{"formula": "Ag4Br3I", "sg": "I-42m", "xc": "PET-OMat-S (machine-learned potential)", "K0 [GPa]": 27}